Crystal & System & Functional & Remark & log10 of the reactive sticking coefficient at 300 °C, neglecting site blocking by the layer \\
\hline
CH$_{3}$OH* → CH$_{2}$OH* + H* on Rh(111) precovered with 6.0 CO/nm² & lateral cell area: 1.01 nm² & harmonic transition-state theory on RPBE//rev-vdW-DF2 & any barrier to entering the layer is left out & -9.3 \\
the reaction (CH3)2NNH2* → CH3N(CH2)NH2* + H* on Mo(110) precovered with 1.8 CH2CHCHCH2 per nm² & 1.12 nm² cell & harmonic transition-state theory on RPBE//rev-vdW-DF2 & any barrier to entering the layer is left out; may be too fast, as any rise to the separated fragments isn't counted & -8.0 \\